Simulation summary

Compound & Symmetry & Case & Method & Remark & Nonradiative hole capture barrier in the Marcus approximation, charge state 0 before capture [eV] \\
\hline
monoclinic HfO2 & P21/c & P on Hf's site, net spin 0 μB at charge +1 and 1 μB at charge 0, in a metastable form at charge +1 & DFT-r2SCAN & one charge is never the lowest (negative U); the carrier changes its orbital on the way; one vibration describes it poorly; the host also self-traps holes; from an extrapolated curve; such barriers missed their lab check, and real ones can be far lower & 0.02 \\